{"compound": "CaIrZn4", "space_group": "Pmma", "method": "r²SCAN", "width of the energy range where the principal components of Re ε differ in sign [eV]": 0.00, "mean ε2 over 800–2500 nm (interband only, no Drude term)": 47}